{"formula": "CoFe2Mn2(010) surface", "sg": "Fmmm", "case": "film thickness 7.9 Å", "xc": "r2SCAN meta-GGA", "remark": "doubtful", "electron work function [eV]": 4.23}